DFT results

| crystal | symmetry | method | remark | highest-frequency Γ mode without LO–TO splitting [cm^-1] |
|---|---|---|---|---|
| SnCa3 | P6_3/mmc, hexagonal | PBEsol | without LO-TO splitting | 220 |
| Ga2Cu2MgSr | P-3m1, trigonal | PET-MAD-S 1.6 (machine-learned potential) | without LO-TO splitting | 267 |
| Ru5W | P-62m, hexagonal | PBEsol | without LO-TO splitting | 245 |
| Sn5BiSe6 | C2/m | PBEsol | without LO-TO splitting | 132 |
| KC2N5H4O6 | P1, triclinic | rVV10 | without LO-TO splitting | 3541 |
| SnNiY | P-62m, hexagonal | PBEsol | without LO-TO splitting | 214 |
| Ni7Ti6 | R-3m, rhombohedral | PBEsol | without LO-TO splitting | 375 |
| Sn2Pd4La | I4/mcm, tetragonal | PET-OMat-S (machine-learned potential) | without LO-TO splitting | 210 |
| AlFe2 | P-3m1, trigonal | PBEsol | without LO-TO splitting | 340 |
| Bi3SbSe6 | P2_1/m, monoclinic | MACE-MPA-0 (machine-learned potential) | without LO-TO splitting | 201 |
| Zn2PdNb | P4/mmm, tetragonal | PBEsol | without LO-TO splitting | 231 |
| Al2Ru3Ti | P-3m1, trigonal | PBEsol | without LO-TO splitting | 352 |
| Ga2ZnPdSr | I-4m2, tetragonal | PBEsol | without LO-TO splitting | 197 |
| Ir2MoTi3 | Cmmm, orthorhombic | PET-MAD-S 1.6 (machine-learned potential) | without LO-TO splitting | 288 |
| Au2Sr2Ge3 | Cmcm, orthorhombic | PET-OMat-S (machine-learned potential) | without LO-TO splitting | 243 |
| Tl5F3Br2 | C2/m, monoclinic | PBEsol | without LO-TO splitting | 218 |